Computed values

| compound | system | functional | remark | transition-state energy (relative to the separated reactants) [eV] | activation barrier (from the adsorbed state) [eV] |
|---|---|---|---|---|---|
| clean Ru(0001) | reaction [C6H15O3Si]* + Ru(EtCp)(dmpd) → dmpd* + [C6H15O3Si]Ru(EtCp)* (Ru(EtCp)(dmpd) = (2,4-dimethylpentadienyl)(ethylcyclopentadienyl)ruthenium) at a full inhibitor layer of trimethoxy(propyl)silane (bound by Si(nPr)(OMe)3 → SiC6H15O3* + ½ H2; 1.9 per nm²), 1.57 nm² of surface per supercell | rev-vdW-DF2//r2SCAN+rVV10 | not checked against measurements; from a constrained structure, not a true saddle | 3.65 | 4.28 |